{"formula": "U2TlSe6", "sg": "Immm", "case": "+2.4% biaxial strain in the (001) plane", "xc": "hybrid DFT (HSE06)", "average DOS within approximately ±0.2 eV of the Fermi level [states/eV per atom]": 0.088, "spin polarization ratio near the Fermi energy [%]": 6.26, "maximum spin magnetic moment on a single atom [μB]": 1.927}
{"formula": "CmCl3", "sg": "P63/m", "case": "+2.4% shear strain between [11-20] and [1-100]", "xc": "DFT-PBEsol", "mean nearest-neighbour (NN) spacing [Å]": 2.824, "smallest first-neighbor distance d_min of curium [Å]": 2.818, "maximum first-shell bond distance around curium [Å]": 2.921}
{"formula": "LaCuCoP2", "sg": "I-4m2", "xc": "DFT-PBEsol", "589 nm reflectivity [%]": 43.30, "real part of the complex refractive index at 589 nm": 2.750, "extinction coefficient k at 589 nm": 2.310, "real part of the complex refractive index at 193 nm": 1.960, "extinction coefficient k at 193 nm": 2.102}
{"formula": "Cs3TaSeTe3", "sg": "R3m", "xc": "DFT (r2SCAN)", "lowest ω_opt(Γ) (< 0 if imaginary) [cm⁻¹]": 28.28}
{"formula": "Pd3Al", "sg": "Fm-3m", "xc": "AM05", "average DOS within approximately ±0.2 eV of the Fermi level [states/eV per atom]": 0.388, "⟨vF⟩ [10⁵ m/s]": 6.204}
{"formula": "FeAu", "sg": "R-3m", "xc": "rSCAN", "remark": "doubtful", "⟨vF⟩ [10⁵ m/s]": 4.296}
{"formula": "Zr2S3Se", "case": "sheet", "xc": "r2SCAN-L", "electron affinity (EA) [eV]": 5.2}
{"formula": "SnGe4S3Te2", "sg": "R3m", "xc": "DFT (LDA)", "remark": "doubtful: it relaxed to a cell whose proportions differ from the given one's by over 8%", "cell volume per atom [A^3/atom]": 23}
{"formula": "CsKZn2Sb2", "sg": "P-3m1", "xc": "DFT-PBEsol", "ΔHf [eV/atom]": -0.4}
{"formula": "LiAgSiSSe2", "sg": "P2_1", "xc": "DFT-PBEsol", "electron effective mass [m_e]": 0.26}
{"formula": "AmCl2", "sg": "P2_1/c", "xc": "DFT (r2SCAN)", "remark": "doubtful; without LO-TO splitting", "maximum zone-center phonon frequency (no LO-TO splitting) [cm⁻¹]": 219}
{"formula": "YSc4AlN6", "sg": "P2/m", "xc": "PET-MAD-S 1.6 (machine-learned potential)", "arithmetic mean of the Voigt and Reuss shear moduli [GPa]": 143.9, "modulus of elasticity (Hill average) [GPa]": 345.1, "Hill-averaged Poisson ratio": 0.199, "polycrystalline P-wave velocity [km s⁻¹]": 9.126, "transverse sound velocity vt of the polycrystalline aggregate [km s⁻¹]": 5.595, "Debye temperature from elastic wave velocities [K]": 816.2}